DFT results

[r2SCAN+rVV10//rev-vdW-DF2] surface reaction Ir(CH3CH(CH2)CH3)F5(ads) → IrF5(ads) + CH3CH(CH2)CH3(ads) on IrAl(110) with mixed Al/Ir termination (remark: the same calculation in rev-vdW-DF2 missed its lab check; a bond is so stretched that an adsorbate may be little more than its pieces; the barrier may be far too high, as the path may not begin at the reactant's lowest pose; only an estimate, as no saddle converged): transition-state energy relative to the adsorbed reactant = 0.77 eV
[rev-vdW-DF2] the reaction SiFI2* → SiFI* + I* on Si-terminated tetragonal WSi2(112) (remark: this method missed its lab check; the surface itself rearranges): transition-state energy relative to the adsorbed reactant = 0.02 eV
[RPBE//rev-vdW-DF2] the reaction CH3NC(CH2)NCH2* → CH3NCCH2* + CH2N* on Si-terminated NiSi2(111): transition-state energy relative to the adsorbed reactant = 0.93 eV
[r2SCAN+rVV10//rev-vdW-DF2] bond scission of adsorbed Ta(C2H5)(CH3)3Cl that gives Ta(CH3)3Cl* and C2H5* on the Al-terminated (110) surface of Al3Ta (remark: the same calculation in rev-vdW-DF2 missed its lab check): transition-state energy relative to the adsorbed reactant = 0.37 eV